Computed values

With r²SCAN, we obtain for Sr17O18 [#187] a volume of 18 Å³/atom.
Calculations on RuNi2Fe2Mn3Zr4 [#38] with r²SCAN yield a shear modulus of 71 GPa and a Young's modulus of 181 GPa.
Calculations on MoAlSi [C2] with r²SCAN yield a calculated band gap of 0.0 eV.
With HSE06, we obtain for Hf15CaO31 [#1] a calculated band gap of 5.1 eV.
With HSE06, we obtain for LuCuO2 [R-3m] a formation energy of -2.5 eV/atom.
With r²SCAN, we obtain for Ti2Si [#71] a shear modulus of 58 GPa and a Young's modulus of 155 GPa.
With HSE06, we obtain for MgLiB15C3N12 [#147] a calculated band gap of 1.7 eV.
With r²SCAN, we obtain for AlGeSbO6 [#102] a formation energy of -2.2 eV/atom.
With r²SCAN+rVV10, we obtain for Sc2HfGe4Se9 [P-1] a formation energy of -1.0 eV/atom.
With r²SCAN, we obtain for LiSr2TcO6 [I4/m] a volume of 12 Å³/atom.
Calculations on MoMg3O6 [#146] with r²SCAN, an upper bound yield a depth of the polar well of 46.9 meV per atom and a barrier to reversing the polarisation of 68.6 meV per atom.
With r²SCAN, we obtain for Pt4PdSiSb [#123] a shear modulus of 53 GPa and a Young's modulus of 147 GPa.
Calculations on W2LaBa2N6 [#139] with r²SCAN yield a bulk modulus of 131 GPa.
With r²SCAN, we obtain for Be2Zn [Fd-3m] a density of 4.70 g/cm³, a cohesive energy of 2.98 eV/atom and a states at Fermi level of 0.112 per eV per atom.
Calculations on MoGeSi [#129] with r²SCAN yield a bulk modulus of 194 GPa.
With r²SCAN+U, we obtain for BiLaKSb3O11 [#195] a bulk modulus of 124 GPa.